Relaxed structures from a DFT study of F on Se's site in MgZn7Se8 (F-43m)

They can include metastable forms and reference structures, such as a clean host or a free molecule. Learned potentials proposed many of the starting structures, and made any amorphous part.

A periodic cell (FMg8Se63Zn56, charge +1), relaxed in r2SCAN:
128
Lattice="-11.4043 0 11.4043 0 11.4043 11.4043 -11.4043 11.4043 0" pbc="T T T"
Zn -2.879 5.732 2.871
Zn -5.675 8.526 2.869
Zn -0.329 3.151 3.141
Zn -8.257 11.079 3.139
Se -4.279 4.277 4.283
Se -7.122 7.122 4.284
Se -10.003 9.947 4.305
Se -12.857 12.8 4.303
Zn -2.885 2.872 5.743
Zn -5.702 5.702 5.727
Zn -8.534 8.514 5.748
Zn -2.848 8.559 5.721
Mg -5.668 11.407 5.737
Mg -11.398 17.136 5.736
Zn -11.391 11.415 5.758
Zn -8.574 14.234 5.757
Se -7.129 4.265 7.139
Se -4.272 7.13 7.139
Se -12.835 9.968 7.125
Se -9.944 7.139 7.178
Se -7.147 9.937 7.168
Se -9.981 12.824 7.166
Se -15.658 12.859 7.173
Se -12.869 15.66 7.169
Zn -5.702 14.248 8.55
Zn -8.537 5.689 8.573
Zn -5.688 8.546 8.58
Zn -11.4 8.552 8.554
Zn -0.006 8.581 8.585
Zn -14.252 11.407 8.554
Zn -8.536 11.387 8.572
Zn -2.819 11.399 8.589
Zn -17.108 14.263 8.567
Zn -11.422 14.272 8.573
Zn -14.263 17.123 8.58
Zn -8.558 17.107 8.552
Se -9.945 9.937 9.945
Se -12.865 12.858 9.948
Se -10.004 4.255 9.973
Se -12.835 7.125 9.97
Se -7.151 7.146 9.964
Se -15.676 9.967 9.969
Se -4.261 9.981 9.996
Se -18.534 12.793 9.968
Se -7.126 12.83 9.98
Se -15.654 15.649 9.961
Se -9.976 15.68 9.979
Se -12.823 18.543 9.996
Zn -8.602 2.782 11.325
Zn -11.382 5.731 11.384
Zn -14.247 8.559 11.4
Zn -8.544 8.557 11.399
Zn -17.067 11.419 11.39
Mg -11.4 11.402 11.404
Zn -5.708 11.399 11.405
Zn -2.878 14.222 11.372
Zn -14.247 14.261 11.401
Zn -8.557 14.252 11.407
Mg -17.127 17.075 11.44
Zn -11.407 17.101 11.406
Mg -5.709 17.094 11.397
Zn -8.584 19.929 11.372
Zn -14.198 20.014 11.423
Mg -22.559 11.639 11.489
F -21.303 12.869 12.196
Se -12.862 4.3 12.793
Se -9.983 7.134 12.827
Se -18.508 9.944 12.795
Se -7.13 9.974 12.833
Se -15.667 12.822 12.83
Se -4.283 12.831 12.832
Se -18.651 15.556 12.843
Se -12.83 15.676 12.833
Se -9.974 18.525 12.833
Se -15.628 18.579 12.842
Se -12.74 21.469 12.82
Se -15.65 7.157 12.854
Se -12.863 9.942 12.861
Se -9.945 12.859 12.863
Se -7.162 15.645 12.864
Zn -8.554 5.711 14.214
Zn -5.697 8.547 14.24
Zn -2.858 11.381 14.207
Zn -17.094 14.255 14.217
Zn -14.258 17.111 14.242
Zn -11.427 19.951 14.21
Zn -11.409 8.564 14.261
Zn -14.241 11.397 14.262
Zn -8.554 11.406 14.256
Zn -11.401 14.252 14.255
Zn -5.715 14.257 14.261
Zn -8.551 17.095 14.261
Se -9.94 15.641 15.648
Se -12.858 18.569 15.632
Se -15.639 21.349 15.629
Se -12.861 7.159 15.655
Se -15.647 9.944 15.653
Se -9.979 9.975 15.68
Se -12.827 12.823 15.68
Se -18.567 12.872 15.654
Se -7.161 12.862 15.651
Se -21.336 15.64 15.653
Se -15.69 15.669 15.661
Se -18.537 18.514 15.658
Zn -8.554 8.547 17.09
Zn -11.399 11.406 17.112
Mg -5.695 11.402 17.093
Zn -8.556 14.249 17.112
Zn -14.255 14.252 17.095
Zn -17.107 17.102 17.09
Mg -11.401 17.106 17.094
Zn -14.258 19.953 17.088
Se -12.823 9.982 18.543
Se -9.976 12.824 18.54
Se -12.869 15.649 18.549
Se -18.534 15.675 18.524
Se -15.681 18.526 18.517
Se -18.556 21.336 18.542
Se -15.618 12.862 18.587
Se -21.346 18.589 18.585
Zn -11.433 14.245 19.938
Zn -14.257 17.103 19.942
Zn -17.107 19.953 19.943
Zn -19.959 22.773 19.932
Se -15.647 15.645 21.339
Se -18.561 18.562 21.341
Se -12.817 12.849 21.393
Se -21.355 21.386 21.384

A periodic cell (FMg4Se31Zn28, charge +1), relaxed in r2SCAN with forces of up to 0.13 eV/Å left:
64
Lattice="0 11.4043 0 -11.4043 0 0 0 0 11.4043" pbc="T T T"
Mg -5.711 5.671 0.017
Mg -11.078 0.194 0.161
F -9.69 1.163 1.064
Se -4.274 1.415 1.412
Se -1.456 4.299 1.391
Se -9.979 7.129 1.418
Se -4.222 7.189 1.423
Se -7.116 9.958 1.361
Se -1.349 10.05 1.403
Se -7.226 4.172 1.456
Zn -5.688 2.838 2.826
Zn -8.576 5.706 2.822
Zn -5.699 8.533 2.831
Zn -0.032 8.561 2.816
Zn -8.453 11.296 2.841
Zn -2.851 11.37 2.803
Zn -2.888 5.735 2.85
Zn -0.364 3.155 3.163
Se -7.216 1.472 4.177
Se -9.954 4.241 4.24
Se -7.136 7.113 4.244
Se -1.459 7.171 4.229
Se -4.247 9.947 4.208
Se -9.99 10.008 4.22
Se -1.462 1.387 4.301
Se -4.285 4.267 4.264
Mg -5.702 0.022 5.668
Zn -8.58 2.822 5.718
Zn -2.887 2.853 5.739
Mg -11.398 5.745 5.733
Zn -5.725 5.69 5.694
Zn -8.549 8.549 5.673
Zn -2.873 8.554 5.691
Zn -11.383 11.393 5.727
Se -9.978 1.416 7.131
Se -7.142 4.255 7.116
Se -4.277 7.109 7.112
Se -7.143 9.934 7.122
Se -1.421 9.969 7.118
Se -4.23 1.434 7.189
Se -1.453 4.239 7.16
Se -9.924 7.184 7.189
Zn -5.708 2.837 8.546
Zn -5.695 8.532 8.532
Zn -8.549 11.351 8.52
Zn -0.03 2.823 8.557
Zn -8.554 5.669 8.571
Zn -2.866 5.686 8.559
Zn -0.001 8.575 8.583
Zn -2.794 11.396 8.595
Se -4.249 4.216 9.946
Se -7.147 7.135 9.935
Se -7.126 1.373 9.957
Se -1.364 1.42 10.032
Se -9.987 4.21 10.013
Se -1.417 7.114 9.971
Se -9.939 9.973 9.967
Se -4.254 9.964 9.962
Zn -8.514 2.78 11.348
Zn -2.857 2.807 11.374
Zn -11.377 5.713 11.396
Zn -8.564 8.519 11.357
Zn -2.78 8.597 11.393
Zn -5.665 11.388 11.376

A periodic cell (FMg4Se31Zn28, charge +1), relaxed in HSE06 with forces of up to 0.11 eV/Å left:
64
Lattice="0 11.4043 0 -11.4043 0 0 0 0 11.4043" pbc="T T T"
Mg -5.738 5.68 0.035
Zn -2.791 8.625 0.01
Mg -11.159 0.258 0.089
F -9.924 1.485 0.819
Se -4.275 1.43 1.425
Se -7.244 4.17 1.441
Se -1.466 4.309 1.395
Se -9.996 7.145 1.429
Se -4.236 7.19 1.417
Se -7.11 9.952 1.387
Se -1.337 10.085 1.391
Zn -5.704 2.854 2.824
Zn -8.565 5.715 2.82
Zn -0.052 8.569 2.811
Zn -2.851 11.371 2.809
Zn -2.894 5.742 2.852
Zn -5.681 8.526 2.854
Zn -0.33 3.144 3.137
Zn -8.271 11.086 3.137
Se -1.458 7.168 4.237
Se -4.248 9.961 4.237
Se -1.465 1.394 4.305
Se -7.171 1.477 4.254
Se -9.944 4.254 4.252
Se -4.296 4.28 4.261
Se -7.142 7.121 4.263
Se -10.023 9.954 4.303
Mg -5.669 0.022 5.719
Zn -2.899 2.867 5.733
Zn -5.717 5.704 5.707
Mg -11.401 5.751 5.721
Zn -8.552 8.522 5.736
Zn -2.865 8.555 5.704
Zn 0.001 0.015 5.757
Zn -8.593 2.828 5.756
Se -7.144 4.273 7.125
Se -1.473 4.279 7.138
Se -4.286 7.136 7.124
Se -7.139 9.95 7.137
Se -1.44 9.982 7.131
Se -9.993 1.426 7.171
Se -4.24 1.458 7.198
Se -9.959 7.175 7.2
Zn -0.06 2.872 8.55
Zn -2.825 0 8.591
Zn -5.719 2.861 8.569
Zn -8.554 5.698 8.572
Zn -2.869 5.719 8.562
Zn -5.702 8.553 8.562
Zn -0.012 8.593 8.588
Zn -8.548 11.36 8.55
Se -7.145 1.405 9.973
Se -1.421 1.448 9.992
Se -10.013 4.274 9.973
Se -4.266 4.261 9.96
Se -1.431 7.148 9.981
Se -7.153 7.155 9.962
Se -9.968 9.998 9.994
Se -4.27 9.983 9.988
Zn -8.617 2.8 11.342
Zn -5.683 0.021 11.393
Zn -2.879 2.83 11.373
Zn -11.401 5.735 11.393
Zn -8.59 8.537 11.375

A periodic cell (FMg4Se31Zn28, net moment 1 μB), relaxed in HSE06 with forces of up to 0.13 eV/Å left:
64
Lattice="0 11.4043 0 -11.4043 0 0 0 0 11.4043" pbc="T T T"
Zn -5.726 0.001 0.036
Zn -2.846 2.835 0.005
Mg -5.716 5.701 0.04
Zn -0.018 5.697 0.038
Zn -8.575 8.574 0.01
Zn -2.808 8.611 0.032
Mg -11.147 0.265 0.152
F -9.877 1.574 0.677
Se -4.279 1.424 1.439
Se -7.219 4.199 1.44
Se -9.992 7.14 1.438
Se -1.35 10.063 1.412
Se -1.38 4.207 1.459
Se -4.234 7.185 1.464
Se -7.213 10.045 1.464
Zn -5.725 2.836 2.85
Zn -8.577 5.699 2.845
Zn -2.849 5.678 2.845
Zn -5.74 8.579 2.845
Zn -2.839 11.381 2.842
Zn -8.707 0.067 2.899
Zn -11.365 2.737 2.908
Zn -0.034 8.574 2.85
Se -7.202 1.468 4.243
Se -9.944 4.22 4.241
Se -1.469 7.158 4.241
Se -4.256 9.952 4.241
Se -1.455 1.398 4.315
Se -4.297 4.271 4.265
Se -7.142 7.122 4.267
Se -10.019 9.956 4.319
Mg -5.709 0.016 5.695
Zn -8.563 2.855 5.738
Zn -2.879 2.862 5.722
Zn -5.713 5.703 5.702
Mg -0.004 5.705 5.691
Zn -8.554 8.537 5.722
Zn -2.872 8.544 5.709
Zn -0.025 11.39 5.739
Se -9.992 1.426 7.142
Se -7.13 4.291 7.144
Se -4.291 7.129 7.143
Se -4.245 1.449 7.182
Se -1.468 4.263 7.158
Se -9.972 7.17 7.177
Se -7.152 9.947 7.159
Se -1.45 9.966 7.158
Zn -2.838 0.002 8.603
Zn -5.695 2.865 8.562
Zn -0.034 2.852 8.557
Zn -8.557 5.73 8.563
Zn -2.86 5.713 8.575
Zn -5.703 8.561 8.581
Zn -0.009 8.576 8.602
Zn -8.567 11.381 8.555
Se -7.114 1.412 9.956
Se -1.414 1.439 10.003
Se -10.009 4.312 9.956
Se -4.25 4.255 9.978
Se -1.431 7.132 10.012
Se -7.163 7.167 9.979
Se -9.974 10 10.002
Se -4.285 9.991 10.014
Zn -8.547 2.879 11.274

A periodic cell (FMg4Se31Zn28, charge -1), relaxed in HSE06:
64
Lattice="0 11.4043 0 -11.4043 0 0 0 0 11.4043" pbc="T T T"
Zn -2.805 2.861 0.062
Mg -5.715 5.699 0.056
Zn -0.029 5.652 0.089
Zn -8.537 8.613 0.061
Zn -2.816 8.598 0.059
Zn -5.763 11.367 0.092
Mg -11.153 0.259 0.154
F -9.813 1.551 0.172
Se -4.28 1.421 1.45
Se -7.23 4.19 1.44
Se -9.992 7.142 1.447
Se -1.353 10.062 1.423
Se -1.28 4.109 1.533
Se -4.236 7.166 1.488
Se -7.302 10.13 1.536
Zn -2.785 5.624 2.815
Zn -5.793 8.629 2.798
Zn -9.22 0.533 2.914
Zn -10.996 2.314 2.889
Zn -5.75 2.808 2.868
Zn -8.611 5.672 2.871
Zn -0.014 8.591 2.874
Zn -2.829 11.397 2.875
Se -7.239 1.445 4.242
Se -7.143 7.131 4.249
Se -1.467 7.152 4.24
Se -4.273 9.946 4.238
Se -1.458 1.406 4.34
Se -9.974 4.203 4.261
Se -4.293 4.274 4.251
Se -10.006 9.976 4.328
Mg -5.742 0.008 5.678
Zn -8.533 2.886 5.742
Zn -2.869 2.86 5.711
Zn -5.703 5.721 5.681
Mg -0.012 5.69 5.693
Zn -2.873 8.548 5.701
Zn -8.559 8.558 5.704
Zn -0.053 11.361 5.76
Se -4.284 7.131 7.149
Se -9.986 1.428 7.151
Se -4.243 1.433 7.156
Se -7.104 4.316 7.162
Se -1.477 4.264 7.175
Se -9.981 7.18 7.154
Se -7.154 9.944 7.171
Se -1.469 9.944 7.19
Zn -5.644 2.871 8.546
Zn -8.549 5.774 8.544
Zn -2.86 0.004 8.62
Zn -0.028 2.838 8.577
Zn -2.855 5.715 8.598
Zn -5.702 8.563 8.593
Zn -0.009 8.555 8.624
Zn -8.578 11.387 8.584
Se -7.042 1.404 9.914
Se -10.006 4.361 9.916
Se -1.437 1.435 10.009
Se -4.234 4.255 10.007
Se -1.427 7.12 10.047
Se -7.157 7.176 10.001
Se -9.981 9.972 10.012
Se -4.289 9.986 10.039
Zn -8.473 2.932 11.15

A periodic cell (FMg4Se31Zn28, charge +1), relaxed in DD-RSH-CAM with forces of up to 0.10 eV/Å left:
64
Lattice="0 11.4043 0 -11.4043 0 0 0 0 11.4043" pbc="T T T"
Mg -5.739 5.679 0.031
Zn -2.788 8.63 0.008
Mg -11.152 0.266 0.099
F -9.94 1.473 0.834
Se -4.281 1.43 1.429
Se -7.245 4.174 1.43
Se -1.459 4.3 1.387
Se -9.991 7.14 1.429
Se -4.236 7.183 1.413
Se -7.119 9.961 1.386
Se -1.327 10.093 1.391
Zn -5.708 2.859 2.823
Zn -8.561 5.711 2.822
Zn -2.89 5.735 2.847
Zn -5.685 8.529 2.846
Zn -0.044 8.569 2.81
Zn -2.85 11.377 2.809
Zn -0.303 3.126 3.117
Zn -8.293 11.116 3.117
Se -1.458 7.167 4.236
Se -4.252 9.963 4.235
Se -1.456 1.395 4.3
Se -7.165 1.478 4.26
Se -9.942 4.256 4.261
Se -4.297 4.279 4.26
Se -7.141 7.122 4.259
Se -10.024 9.962 4.3
Mg -5.668 0.023 5.717
Zn -2.898 2.864 5.729
Zn -5.716 5.704 5.703
Mg -11.398 5.752 5.719
Zn -8.555 8.523 5.73
Zn -2.865 8.555 5.704
Zn 0.001 0.015 5.756
Zn -8.588 2.831 5.757
Se -7.143 4.276 7.125
Se -1.466 4.28 7.131
Se -4.289 7.132 7.122
Se -7.139 9.954 7.13
Se -1.437 9.981 7.133
Se -9.994 1.426 7.168
Se -4.247 1.458 7.2
Se -9.96 7.172 7.201
Zn -0.055 2.873 8.549
Zn -8.547 11.364 8.549
Zn -2.822 0.002 8.595
Zn -5.727 2.862 8.574
Zn -8.556 5.691 8.575
Zn -2.868 5.717 8.56
Zn -5.703 8.552 8.561
Zn -0.012 8.595 8.594
Se -7.154 1.407 9.984
Se -1.411 1.448 10
Se -10.01 4.265 9.986
Se -4.27 4.264 9.963
Se -7.155 7.148 9.963
Se -1.433 7.144 9.985
Se -9.97 10.008 9.999
Se -4.275 9.986 9.985
Zn -5.687 0.022 11.393
Zn -8.644 2.773 11.37
Zn -2.881 2.829 11.374
Zn -11.398 5.732 11.393
Zn -8.589 8.539 11.374

A periodic cell (FMg4Se31Zn28, net moment 1 μB), relaxed in DD-RSH-CAM with forces of up to 0.11 eV/Å left:
64
Lattice="0 11.4043 0 -11.4043 0 0 0 0 11.4043" pbc="T T T"
Zn -5.734 0 0.039
Zn -2.838 2.848 0.02
Mg -5.717 5.702 0.038
Zn -0.012 5.686 0.038
Zn -8.57 8.581 0.02
Zn -2.803 8.616 0.038
Mg -11.148 0.27 0.126
F -9.899 1.55 0.632
Se -4.284 1.427 1.438
Se -7.224 4.194 1.425
Se -9.993 7.137 1.438
Se -1.336 10.082 1.403
Se -1.341 4.179 1.48
Se -4.237 7.179 1.463
Se -7.242 10.077 1.481
Zn -5.723 2.844 2.847
Zn -8.572 5.696 2.844
Zn -2.827 5.669 2.84
Zn -5.749 8.59 2.837
Zn -0.032 8.576 2.843
Zn -2.842 11.387 2.842
Zn -8.758 0.131 2.897
Zn -11.297 2.678 2.903
Se -1.464 7.157 4.243
Se -4.259 9.953 4.241
Se -1.447 1.395 4.313
Se -7.195 1.466 4.25
Se -9.948 4.226 4.251
Se -4.294 4.277 4.263
Se -7.142 7.125 4.263
Se -10.023 9.969 4.315
Mg -5.712 0.008 5.692
Zn -8.556 2.859 5.742
Zn -2.877 2.861 5.711
Zn -5.707 5.709 5.7
Mg -0.002 5.707 5.694
Zn -8.557 8.543 5.713
Zn -2.866 8.549 5.708
Zn -0.028 11.387 5.753
Se -9.992 1.426 7.149
Se -7.125 4.292 7.145
Se -1.471 4.27 7.148
Se -4.289 7.129 7.141
Se -4.252 1.441 7.17
Se -9.977 7.169 7.174
Se -7.148 9.947 7.152
Se -1.457 9.964 7.171
Zn -2.849 0.005 8.613
Zn -5.687 2.86 8.561
Zn -0.041 2.853 8.553
Zn -8.554 5.73 8.559
Zn -2.859 5.714 8.577
Zn -5.702 8.556 8.579
Zn -0.011 8.574 8.614
Zn -8.563 11.381 8.554
Se -7.116 1.409 9.955
Se -1.418 1.441 10.005
Se -10.009 4.304 9.951
Se -4.25 4.257 9.987
Se -1.433 7.128 10.022
Se -7.162 7.169 9.989
Se -9.977 10.004 10.006
Se -4.293 9.987 10.023
Zn -8.582 2.838 11.291

A periodic cell (FMg4Se31Zn28, charge -1), relaxed in DD-RSH-CAM with forces of up to 0.13 eV/Å left:
64
Lattice="0 11.4043 0 -11.4043 0 0 0 0 11.4043" pbc="T T T"
Mg -11.15 0.263 0.136
Zn -2.802 2.857 0.067
Zn -0.026 5.648 0.09
Mg -5.716 5.7 0.06
Zn -8.545 8.619 0.069
Zn -2.809 8.604 0.061
Zn -5.77 11.375 0.093
F -9.831 1.538 0.154
Se -7.233 4.188 1.433
Se -1.345 10.075 1.422
Se -4.285 1.423 1.452
Se -1.268 4.097 1.541
Se -9.991 7.137 1.451
Se -4.239 7.171 1.489
Se -7.319 10.149 1.545
Zn -2.782 5.619 2.814
Zn -5.8 8.636 2.8
Zn -2.826 0.005 2.877
Zn -9.178 0.508 2.869
Zn -11.001 2.33 2.853
Zn -5.756 2.808 2.871
Zn -8.61 5.668 2.875
Zn -0.005 8.597 2.874
Se -1.466 7.152 4.238
Se -4.271 9.948 4.238
Se -7.232 1.437 4.255
Se -1.446 1.417 4.338
Se -9.983 4.204 4.268
Se -4.296 4.273 4.253
Se -7.143 7.127 4.252
Se -9.999 9.987 4.327
Mg -5.738 0.005 5.68
Zn -8.534 2.885 5.745
Zn -2.867 2.863 5.707
Zn -5.702 5.719 5.683
Mg -0.012 5.693 5.691
Zn -2.873 8.547 5.701
Zn -8.556 8.559 5.699
Zn -0.055 11.361 5.761
Se -9.991 1.426 7.149
Se -4.248 1.43 7.15
Se -7.101 4.315 7.164
Se -1.475 4.27 7.17
Se -4.286 7.128 7.151
Se -9.981 7.175 7.151
Se -7.148 9.943 7.169
Se -1.472 9.943 7.196
Zn -5.641 2.869 8.55
Zn -8.548 5.775 8.549
Zn -2.865 0.003 8.623
Zn -0.027 2.841 8.573
Zn -2.856 5.716 8.6
Zn -5.699 8.561 8.596
Zn -0.006 8.55 8.625
Zn -8.576 11.39 8.578
Se -7.046 1.404 9.916
Se -10.008 4.36 9.919
Se -1.434 1.434 10.008
Se -4.236 4.257 10.018
Se -7.156 7.178 10.015
Se -9.981 9.977 10.009
Se -4.297 9.984 10.049
Se -1.428 7.114 10.05
Zn -8.502 2.904 11.167
